DFT results

* KMoO2 (potassium molybdenum oxide) (space group #2): DFT (r2SCAN) average volume per atom 13.0 Å^3/atom
* Cu3SnO5 (copper tin oxide) (space group #1): r2SCAN+rVV10 average volume per atom 10.8 Å^3/atom
* KGaTe2 (potassium gallium telluride) (space group #199): hybrid DFT (HSE06) magnetic moment 0.00 Bohr magnetons per atom
* Ti4MnInGa2 intermetallic (space group #123), (310)-oriented surface: DFT (r2SCAN) surface energy 1.73 J/m2
* Fe8Ge (iron germanide) (space group #139): DFT (r2SCAN) magnetic moment 2.36 Bohr magnetons per atom
* CoFeSe3 (cobalt iron selenide) (space group #161): r2SCAN+rVV10 largest atomic magnetic moment 1.62 Bohr magnetons, saturation magnetisation μ_0M_s 0.02 T, magnitude of the spin polarization at the Fermi level 46 %, ferromagnetic stabilization energy relative to the lowest competing magnetic order -33 meV per magnetic atom
* VAu3 intermetallic (space group #221): r2SCAN+rVV10 crystal density 15.84 g/cm³, cohesive energy (E_coh) 4.09 eV per atom, DOS(E_F) 0.655 per eV per atom
* Co4Si3 (cobalt silicide) (space group #4): DFT (r2SCAN) (remark: the magnetic order is undecided) magnetic moment 0.39 Bohr magnetons per atom
* WRuSi (space group Pnma), (210) surface: DFT (r2SCAN) work function Φ 4.83 eV
* GeSbAsSe5 (space group #14): r2SCAN+rVV10 formation energy from the elements -0.24 eV per atom
* Ag3SbS4 (space group I-42m): r2SCAN+rVV10 magnetic moment 0.00 Bohr magnetons per atom
* CsLiMgH4 (space group Cm): DFT (r2SCAN) crystal density 2.63 g/cm³, energy relative to competing phases 35 meV/atom, cohesive energy (E_coh) 2.24 eV per atom
* Bi2Ni2S5 (bismuth nickel sulfide) (space group #147): r2SCAN+rVV10 average volume per atom 21.6 Å^3/atom
* Sr5V6O18 (space group Cmmm): DFT (r2SCAN) magnetic moment 0.00 Bohr magnetons per atom
* BaAlRhO4 (barium aluminum rhodium oxide) (space group #11): DFT (r2SCAN) average volume per atom 13.4 Å^3/atom
* Li2CuVO4 (space group Pmn21): r2SCAN+U average volume per atom 10.8 Å^3/atom